Computed values

| Crystal | Symmetry | Functional | Result |
|---|---|---|---|
| PtKC6Sb2 | P3m1 | PBEsol | resistivity at 300 K 24.4 μΩ cm |
| Pb2CuIn3S7 | Cm | r2SCAN | magnetic moment 0.00 μB/atom |